1. Ta2Nb3Au (#123): DFT (r2SCAN) ⟨q_Bader⟩(Ta) 0.00 e, ⟨q_Bader⟩(Nb) 0.44 e, ⟨q_Bader⟩(Au) -1.33 e